DFT (r2SCAN) gives Th<sub>3</sub>Pd<sub>2</sub>Si<sub>4</sub> (space group C2/m) a shear modulus of 67 GPa and an elastic modulus (E) of 171 GPa.
r²SCAN, harmonic gives FeSi-type ruthenium monosilicide a softest optical mode frequency at the Γ point (r2SCAN, negative for an unstable mode) of 166 cm⁻¹, a highest q = 0 phonon frequency from the analytic part of the r2SCAN dynamical matrix of 446 cm⁻¹, a lowest phonon frequency at cell-doubling wave vectors from r2SCAN (negative values denote imaginary modes) of 119 cm⁻¹, a largest-magnitude imaginary frequency in the r2SCAN phonon spectrum (shown as negative, 0 if none) of 0 cm⁻¹, a highest phonon frequency calculated with r2SCAN of 481 cm⁻¹ and a mean vibrational frequency from the r²SCAN functional of 271 cm⁻¹.
DFT (r2SCAN) gives LuNbC2 (space group R-3m) a density of 9.68 g cm⁻³, an energy relative to the most stable decomposition products of -59 meV/atom, an atomization energy per atom of 7.18 eV atom⁻¹ and a N(E<sub>F</sub>) of 0.15 per eV per atom.
DFT (r2SCAN) gives Sc<sub>4</sub>TaN<sub>5</sub> (space group C2/m) an atomic volume of 11.1 Å3/atom.
DFT (r2SCAN) predicts that a (001) slab of calcium ferrite-type strontium indate has a H<sub>2</sub>O adsorption energy using the regularized-restored SCAN (r²SCAN) functional of -1.33 eV.
r²SCAN+rVV10 gives a (110) slab of ordered HgSe<sub>0.5</sub>S<sub>0.5</sub> (space group P-4m2) an E<sub>vac</sub> − E<sub>VBM</sub> of 5.63 eV.
DFT (r2SCAN) gives ZrTiCo4 (space group F-43m) a shear modulus of 76 GPa and an elastic modulus (E) of 197 GPa.
DFT (r2SCAN) gives the (1-10) surface of Mo11CoSi24 (space group P1) a surface energy σ of 1.77 J/m².